| formula | space group | system | method | remark | result | experiment |
|---|---|---|---|---|---|---|
| BeGaAlTe4 | I-4 | neutral Ga-on-Al antisite, 35-atom cell | r2SCAN0 | - | calculated largest eigenvalue gap in the neighborhood of the Fermi level 2.621 eV; calculated gap between the highest occupied and lowest unoccupied levels 2.621 eV | - |
| InAl2N3 | R3, #146 | neutral N-site vacancy (V_N) (site 4 of 4), 24-atom cell | HSE06 hybrid DFT | doubtful: the moment doesn't fit the electron count, so bands are partly filled on this k-mesh | calculated largest eigenvalue gap in the neighborhood of the Fermi level 2.557 eV; calculated gap between the highest occupied and lowest unoccupied levels 0.000 eV; net magnetic moment of the simulation cell (spin only) 0.750 Bohr magnetons; maximum local spin moment 0.066 Bohr magnetons | - |
| K2VCl3F | Immm, #71 | Br incorporated on the Cl sublattice (Br_Cl) (next to 1 V), 1 in 15 | HSE12 | not the ground state | calculated largest eigenvalue gap in the neighborhood of the Fermi level 4.034 eV; calculated gap between the highest occupied and lowest unoccupied levels 4.034 eV; net magnetic moment of the simulation cell (spin only) 15 Bohr magnetons; maximum local spin moment 2.413 Bohr magnetons | - |
| manganese(II) selenide | Amm2, #38 | - | B3LYP | - | calculated largest eigenvalue gap in the neighborhood of the Fermi level 2.739 eV; calculated gap between the highest occupied and lowest unoccupied levels 2.739 eV; maximum local spin moment 4.492 Bohr magnetons | MnSe (NaCl type, Fm-3m): band gap = 2.5 eV |